Formula  Space group  Functional  Electron polaron mass [m_0]
TeSe₃O₉  Cc  r2SCAN meta-GGA  12
SrCa3Ti4O12  Pm  r2SCAN meta-GGA  1.8
Ca3WO6  R-3  r2SCAN meta-GGA  5.7
Ca₂NbO₃N  Cmc2₁  r2SCAN meta-GGA  1.6
ordered Mg₀.₂Zn₀.₈O  P3m1  r2SCAN meta-GGA  0.36